First-principles data

With DFT (r2SCAN), we obtain for Mg2ScSi2(212) surface in P4/mbm, #127 a vacuum work function of 3.83 eV.

Calculations on BiAlLa4Te2 in P4/mmm, #123 with DFT (r2SCAN) yield a modulus of rigidity of 27 GPa and a Young's modulus of 69 GPa.